MoS2: monolayer MoS2 with 2 Ni and 1 Re added, and 1 Mo and 1 S removed, structure 88ca0f by PBEsol -> energy from the start 0.01 eV
Si: silicon with 2 C and 1 O added, and 1 Si removed, structure 6ed285 by PBEsol -> energy from the start 0.41 eV
BN: monolayer hexagonal BN with 1 O added, and 2 B and 1 N removed, structure 7796fd by DFT-r2SCAN -> energy from the start -1.36 eV
MoSe2: monolayer MoSe2 with 1 F, 2 Mo, 1 O and 2 H added, structure 4ea026 by DFT-r2SCAN -> energy from the start -1.26 eV
HfO2: monoclinic HfO2 with 1 F, 1 La and 1 O added, and 1 Hf removed, in charge state −2, structure 5576ba by PBEsol -> energy from the start 0.40 eV
TiN: the TiN(001) surface with 1 O, 1 Si, 2 Ti and 2 H added, and 1 N removed, structure 20088e by PBEsol -> energy from the start -1.45 eV
SiO2: α-quartz with 1 O, 1 P and 3 H added, and 1 Si removed, in charge state +1, structure d230e4 by PBEsol -> energy from the start -1.61 eV
InSe: monolayer InSe with 3 O and 1 Se added, structure 20d390 by PBEsol -> energy from the start -0.24 eV
Ge: germanium with 3 O added, structure 2ca268 by PBEsol -> energy from the start -3.70 eV
ZrO2: monoclinic ZrO2 with 1 H added, in charge state +1, structure 94f585 by PBEsol -> energy from the start -0.69 eV
SiC: 4H-SiC with 2 Al and 3 C added, and 2 Si removed, in charge state −1, structure 728aae by DFT-r2SCAN -> energy from the start -8.61 eV
Cu: the Cu(111) surface with 1 F and 2 S added, structure 967d62 by PBEsol -> energy from the start -0.16 eV
AlN: AlN with 1 C, 2 Sc and 1 H added, and 2 Al and 1 N removed, in charge state +1, structure 1289a7 by DFT-r2SCAN -> energy from the start -1.15 eV